Simulation summary

Q: What does r²SCAN+rVV10 give for ZrCp(NMe2)3 adsorbed on fluorinated monoclinic ZrO2(-111), with 18.0 F per nm² (coverage 0.75 per nm², intact) (remark: not checked against measurements; the surface is metastable, as it has a lower form; a bond of the surface opens)?
A: The E_ads (negative for stable adsorption) is -1.23 eV.

Q: What does optB88-vdW//rev-vdW-DF2 give for Zn(C2H5)2(ads) on Mo(110) precovered with cyclopentadienyl (Cp) groups at 2.3 per nm² (1.75 nm² cell) (remark: the same calculation in rev-vdW-DF2 missed its lab check on clean surfaces)?
A: The adsorption energy (negative values indicate binding) is -1.60 eV.